Computed values

When a free-standing (010) slab of nonpolar orthorhombic (Pbcn) HfO2 with 6 cation layers (indexed on a 4.9 × 5.7 × 5.2 Å cell, bare) is calculated with r²SCAN+rVV10 (remark: not checked against measurements), the spacing between cation layers 1 and 2 (counted from the surface, mean of both faces) is 2.795 Å, the spacing between cation layers 2 and 3 (counted from the surface, mean of both faces) is 2.841 Å and the spacing between cation layers 3 and 4 (counted from the surface, mean of both faces) is 2.845 Å.